formula  space group  theory  remark  excess enthalpy over a mechanical mixture of P-43m Al3GaAs4 and P-43m GaB3As4 [meV/atom]
AlGaB2As4  No. 111  PET-MAD-S 1.6 (machine-learned potential)  doubtful: the cell and its end members may not have kept one structure  98.10